Computed values

| crystal | symmetry | case | method | remark | result |
|---|---|---|---|---|---|
| Pd₈In | I4/mmm | - | PET-OMAD-S (machine-learned potential) | - | Hill shear modulus 46.21 GPa; Hill-averaged Young's modulus 127.8 GPa; elastic stiffness coefficient c11 267.7 GPa; elastic stiffness coefficient c12 114.7 GPa; elastic stiffness coefficient c13 164.6 GPa; elastic stiffness coefficient c33 213.2 GPa |
| La₃Mn₂Sb₃O₁₄ | R3̄m | bismuth substituting for antimony, 1 in every 6 substituted | GGA-PBEsol | doubtful: this method may have relaxed the cell to another structure than the given one | maximum site-projected spin moment 4.043 μB |
| Au₃Ag₂ | P4/m | neutral silver monovacancy, Au-rich limit, 30-atom supercell | SevenNet-l3i5 (machine-learned potential) | - | E_f 0.52 eV |
| Ag₂FeSnS₄ | Fmm2 | bismuth substituting for tin, 1 in every 4 substituted | PBE0 | - | cell spin magnetic moment 0.999 μB; maximum site-projected spin moment 3.632 μB |
| Sc5Te3 | P-31m | In substituting for Sc (5-fold site), 1 in 30 | r²SCAN | - | density of states within about 0.4 eV of the Fermi energy 0.789 states/eV per atom |
| strontium orthogermanate (Sr₂GeO₄) | I4/mmm | - | GGA-PBEsol | doubtful | directionally averaged hole effective mass (harmonic mean) 1.308 m0 |
| TlCrBF6 | P1 | - | GGA-PBEsol | - | atomic volume 17.6 A^3/atom |
| Mo₃WPt₄ | Fmm2 | - | GGA-PBEsol | - | density of states within about 0.4 eV of the Fermi energy 0.665 states/eV per atom; energy of mixing ΔE_mix (reference states: MoPt and WPt, both in space group Pmma) -2.774 meV atom⁻¹ |